Calculated properties

LDA on r2SCAN+rVV10 geometries run on a shorted capacitor of polar (Pca21) Hf0.5Zr0.5O2 (001) between B-ended TiB2(0001) electrodes, 8 cation planes thick, ordered alloy, AlB2-type TiB2 strained to fit the film, abrupt single-domain model, polarization counted from cubic fluorite (remark: the same calculation in HSE06 missed its lab check) finished: EC − EF at the interface that the polarisation points towards = 2.64 eV, hole SBH at the interface on the head side of the polarization vector = 1.41 eV